DFT results

Compound & Symmetry & System & Theory & Remark & Result & measured \\
\hline
γ-trisilicon tetranitride & - & +1.6% uniaxial strain parallel to [001] & HSE06+BSE & - & n at 589 nm including e–h interaction 2.266 & unstrained Si3N4 (amorphous): refractive index 2.05 \\
tetragonal Co2Ni3Ag & P4/mmm & - & GGA-PBEsol & - & transverse sound velocity vt of the polycrystalline aggregate 2.984 km/s; Debye temperature (elastic) 440.5 K & - \\
AlZr4InC2 & P-6m2 & on the lattice of MgZr4InC2 & GGA-PBEsol & - & average DOS within approximately ±0.2 eV of the Fermi level 0.307 states/eV per atom & - \\
tetragonal K2AgSbO4 & I-4 & (001) biaxial strain, ε = +1% & HSE & - & atomic volume 18.8 Å3/atom & - \\
hexagonal V5WN6 & P-62m & - & DFT-LDA & - & average DOS within approximately ±0.4 eV of the Fermi level 0.235 states/eV per atom & - \\
hexagonal CSi3 & P-6m2 & - & GGA-PBEsol & - & average DOS within approximately ±0.2 eV of the Fermi level 0.252 states/eV per atom & - \\
hexagonal ScHfO2 & P63/mmc & - & GGA-PBEsol & - & atomic volume 11.1 Å3/atom & - \\
rhombohedral Al2NP & R3m & at 2.5 gigapascals & GGA-PBEsol & - & atomic volume 14.6 Å3/atom & - \\
cubic KTl2AlF6 & Fm-3m & - & SevenNet-l3i5 (machine-learned potential) & - & formation energy per atom -2.80 eV atom⁻¹ & - \\
Sr2CdB2O6 & C2/m & - & GGA-PBEsol & - & me* 0.45 m_e & - \\
In8Bi7P & F-43m & - & PET-OMat-S (machine-learned potential) & - & formation energy per atom 0.03 eV atom⁻¹ & - \\
rhombohedral NiCu2In4 & R-3m & - & GGA-PBEsol & - & bulk modulus 83 GPa & - \\
rhombohedral CuGeBiTe & R3m & - & GGA-PBEsol & - & average DOS within approximately ±0.2 eV of the Fermi level 0.182 states/eV per atom; Fermi velocity averaged over the Fermi surface 5.585 10⁵ m/s; G_VRH 18.73 GPa; Young's modulus (Voigt–Reuss–Hill average) 50.29 GPa; c11 84.84 GPa; c12 46.37 GPa & - \\
orthorhombic V6Mo3ZnSn2 & Immm & lattice fixed to that of V6Mo3Al2Zn & GGA-PBEsol & - & lowest zone-center optical phonon frequency (negative if imaginary) -66.11 cm-1 & - \\
orthorhombic La2Co4Sb3As & Amm2 & - & PBEsol+SOC & - & average DOS within approximately ±0.2 eV of the Fermi level 0.687 states/eV per atom; largest local spin magnetic moment μ_spin 0.843 μ_B; max. abs. orbital moment on a single atom 0.075 μ_B & - \\
tetragonal MgAgZn2 & I4/mmm & - & BEEF-vdW & - & atomic volume 17.4 Å3/atom & - \\
orthorhombic Mo5Pt & Cmmm & lattice fixed to that of V5Pt & r²SCAN & without LO-TO splitting & ω_max(Γ) 320 cm-1 & - \\
cubic CaMgGa2 & Fm-3m & - & SevenNet-l3i5 (machine-learned potential) & without LO-TO splitting & ω_max(Γ) 213 cm-1 & - \\
trigonal B6NP5 & P3m1 & - & GGA-PBEsol & doubtful & static k value 10.6 & - \\
Sc2NiAl8 & P4/mmm & - & HSE & - & atomic volume 16.5 Å3/atom & - \\
cubic Rb2HfBr6 & Fm-3m & - & DD-r2SCANH & - & theoretical smallest valence-to-conduction band gap at the same k-point 5.851 eV & - \\
monoclinic GaTeCl & P21/m & - & rVV10 & without LO-TO splitting & ω_max(Γ) 361 cm-1 & - \\
Hg2Ge2P3Sb & C2 & - & r²SCAN & without LO-TO splitting & ω_max(Γ) 359 cm-1 & - \\
cubic HfZr3Ru4Sb4 & P-43m & - & PET-MAD-S 1.6 (machine-learned potential) & - & G_VRH 34.46 GPa; Young's modulus (Voigt–Reuss–Hill average) 94.17 GPa; maximum zone-centre phonon frequency ω_max of the modelled cell 182.1 cm-1; mixing energy relative to HfRuSb and ZrRuSb in the F-43m structure 1.258 meV atom⁻¹; ν (Hill average) 0.366; vL (polycrystal) 4.298 km/s & - \\